Simulation summary

amorphous oxide of Ga and Zn in the atomic ratio 1:1, O atom (bonded to 2 Ga and 1 Zn; 3.67 Å from the defect) at interstitial H (charge +1; as a hydroxyl; nearest metals Zn at 2.5 Å, Ga at 2.5 Å, Zn at 2.5 Å, Zn at 2.6 Å and Ga at 2.8 Å); HSE06 on r2SCAN geometries (remark: such values missed their lab check; a learned potential made the glass; includes a lasting rearrangement of the glass); quadrupole coupling C_Q of ¹⁷O: 5.93 MHz
a-In–Ga–Zn–O with cation ratio In:Ga:Zn = 2:1:2, O atom (bonded to 2 In, 1 Ga and 1 Zn; 2.75 Å from the defect) at an O vacancy holding one H (charge +1; as H on metal; the missing O was bonded to 1 In, 1 Ga and 1 Zn; nearest metals Ga at 1.7 Å, In at 2.3 Å, Zn at 2.4 Å, In at 3.3 Å and Zn at 3.3 Å); HSE06 on r2SCAN geometries (remark: such values missed their lab check; a learned potential made the glass); quadrupole coupling C_Q of ¹⁷O: 4.70 MHz
α-Al2O3 (space group R-3c), interstitial Ta, charge +2, spin 1/2, about Ci symmetry, nucleus: Al with 6 O at 1.80 to 2.01 Å, 2.9 Å from the atom with the most spin, mean of 2 alike; HSE06 (remark: this charge is never the stable one; the isotropic part lacks core polarization); isotropic ²⁷Al hyperfine coupling a: 8.92 MHz; axial ²⁷Al hyperfine coupling b (A∥ = a + 2b): 0.58 MHz
clean NiSi(010) slab (Miller indices referred to the Pnma cell with b shortest), Si atom (bonded to 2 H and 2 N, and to 2 Ni of the surface) of intact adsorbed SiH2(NHtBu)2, adsorption density 0.44 nm⁻²; r2SCAN ΔSCF on r2SCAN+rVV10 geometries (remark: its lab check passed, but had no case like this; the thin slab distorts; the surface is metastable, as it has a lower form); core-level Si 2p3/2 binding energy (from the Fermi level, calibrated to one measured line): 101.22 eV; core-level Si 2p3/2 binding-energy shift (relative to the substrate's own line): 1.65 eV; initial-state part of the Si 2p3/2 shift (relative to the substrate's own line): 0.89 eV; final-state (screening) part of the Si 2p3/2 shift (relative to the substrate's own line): 0.76 eV
near-interface Ga dangling bond backed by three N, SiO2 on the polar faces of Al0.25Ga0.75N, 0.6 Å into the Al0.25Ga0.75N from interface 1, the metal face, (0001), of Al0.25Ga0.75N against SiO2, total charge 0, reaction: Ga-H + H′2 → Ga-H′ + HH′; RPBE (remark: one path at one site in one model; more than one step, with one saddle converged; not checked against measurements); forward barrier: 0.58 eV; reverse barrier: 0.57 eV
isolated Ni adatom at the A-type step (square microfacet) of Ir(111); transition-state theory on RPBE with r2SCAN+rVV10's prefactor (remark: the same calculation in r2SCAN+rVV10 missed its lab check on barriers; functionals disagree on its spin); rate per path of hopping along the step's foot (25 °C): 1.4 s⁻¹; rate per path of hopping along the step's foot (100 °C): 500 s⁻¹; rate per path of hopping along the step's foot (250 °C): 410000 s⁻¹; rate per path of hopping along the step's foot (400 °C): 1.7e+07 s⁻¹
wurtzite AlN (space group P63mc), Mo on Al's site, net spin 3 μB at charge 0 and 4 μB at charge -1, in a metastable form at charge 0; DD-r2SCAN (remark: such values missed their lab check); vertical emission energy if radiative (electron capture at charge 0): 1.12 eV; vertical photoionization energy (electron release from charge -1): 2.63 eV; vertical emission energy if radiative (hole capture at charge -1): 4.01 eV; vertical photoionization energy (hole release from charge 0): 5.53 eV
amorphous AlN with one added Ag atom, net charge 0, mean of per-cell minimum-energy sites; r2SCAN (remark: not checked against measurements; a learned potential made the glass; the glass settled further in some cells; charge or spin leaves the guest in some cells); solution energy (against bulk Ag): 2.45 eV; solution energy (against a free Ag atom): -0.42 eV
am-In2O3, In atom (bonded to 5 O; to 6 O without the defect; 3.66 Å from the defect) at interstitial H (charge -1; as a hydroxyl; nearest metals In at 2.5 Å, In at 2.6 Å, In at 2.8 Å, In at 2.9 Å and In at 3.3 Å); HSE06 on r2SCAN geometries (remark: such values missed their lab check, which had only other elements; a learned potential made the glass; it may ionize in a larger cell; metals trap two of the electrons, and in HSE06 such forms are almost never as stable as charge +1; the sign means little, as η is near 1); quadrupole coupling C_Q of ¹¹⁵In: 215 MHz
near-interface V_Ga for SiO2 on polar-face GaN, 1.2 Å inside GaN from its N-polar (000-1) interface with SiO2 (interface 2), bonded to 4 N; r2SCAN (remark: one site in one model; includes a wider rearrangement of the stack; not converged with the cell's size; the same calculation in HSE06 missed its lab check); effective correlation energy U (charge +2): 0.41 eV; effective correlation energy U (charge +1): 0.17 eV
hydroxylated rutile SnO2(110), with 4.7 terminal OH and 4.7 bridging OH per nm², ordered monolayer of the silanetriol C6H8O3Si (O-H* + R-Si(OH)3 → O-Si(OH)2R* + H2O, R = phenyl), 3.11 molecules/nm², 2 per cell; rev-vdW-DF2 (remark: not checked against measurements; sensitive to the slab's thickness; the silanes aren't cross-linked; includes a rearrangement of the surface); reaction energy per molecule (from the uncoated surface and the gas, negative if favourable): -0.72 eV; reaction energy per area (from the uncoated surface and the gas, negative if favourable): -2.2 eV/nm²
molybdenum phosphide (MoP) (space group P-6m2), suspended 1.18 nm diameter [0001]-oriented nanowire, Mo12P12 per period, 24 atoms in total; PBEsol on rescaled r2SCAN geometries (remark: functionals differ widely on its moments); largest atomic magnetic moment: 0.00 μB